1. CaZn2P2 (P-3m1), +4.5% uniaxial strain along [11-20], other dimensions held: DFT-HSE06 calculated energy band gap 1.13 eV